Calculated properties

Calculations on Fr2CoCl5 (I4mm, tetragonal) with r2SCAN+U+rVV10 yield an average QTAIM charge of Fr of 0.89 e, an average QTAIM charge of Co of 1.27 e and an average QTAIM charge of Cl of -0.61 e.
With r2SCAN+U, we obtain for CeMoF6 (P312, trigonal) an average QTAIM charge of Ce of 2.38 e, an average QTAIM charge of Mo of 2.20 e and an average QTAIM charge of F of -0.76 e.
Calculations on MnRuAl12 (Amm2) with DFT-r2SCAN yield an average QTAIM charge of Mn of -4.42 e.
With DFT-r2SCAN, we obtain for Eu2ZnAl7 (P4mm, tetragonal) an average QTAIM charge of Al of -0.02 e.
Calculations on Co2NiPd8 (C2/m, monoclinic) with DFT-r2SCAN yield an average QTAIM charge of Co of 0.54 e, an average QTAIM charge of Ni of 0.39 e and an average QTAIM charge of Pd of -0.18 e.
With r2SCAN+rVV10, we obtain for C9H6Br3F6N3O4S2 (P-1, triclinic) an average QTAIM charge of H of 0.11 e.
With DFT-r2SCAN, we obtain for SrFeN2 (P21/c) an average QTAIM charge of Sr of 1.52 e, an average QTAIM charge of Fe of 1.27 e and an average QTAIM charge of N of -1.39 e.
Calculations on NbO2 (P21/c) with DFT-r2SCAN yield an average QTAIM charge of Nb of 2.47 e.